DFT results

DFT-PBE run on HfSnO4 (Cmmm), +1.6% biaxial strain in the (100) plane, other dimensions held finished: mean electron mass = 0.31 m_e
PET-OMat-S (machine-learned potential) run on HfTiO4 (hafnium titanate) (Pmn21, No. 31) finished: volume = 11.7 Å³/atom
DFT-PBEsol run on ScYN2 (P4/mmm, No. 123), in the ScInN2 lattice (remark: doubtful) finished: density of states within about 0.2 eV of the Fermi level = 0.034 states/eV per atom
DFT-PBEsol run on La5YO9 (P3m1, No. 156) finished: energy of formation = -3.53 eV/atom
DFT-PBEsol run on IrCo7 (P-6m2, No. 187) finished: volume = 11.1 Å³/atom
SevenNet-l3i5 (machine-learned potential) run on LiCu3Al4O8 (C2), -1.5% biaxial strain in the (010) plane finished: energy relative to the unstrained cell = 3.262 meV/atom, mean in-plane stress, positive in tension = -2.968 GPa
DFT-HSE06 run on HfTiS4 (P21/m, No. 11) finished: calculated band gap = 1.32 eV
DFT (LDA) run on Ca2TiSnO6 (P4/mmm, No. 123) finished: lowest optical phonon at the zone centre (negative if imaginary) = -151.7 cm⁻¹, mean electronic relative permittivity = 4.966, long-wavelength refractive index (mean over directions) = 2.229, birefringence (extraordinary less ordinary index) = -0.027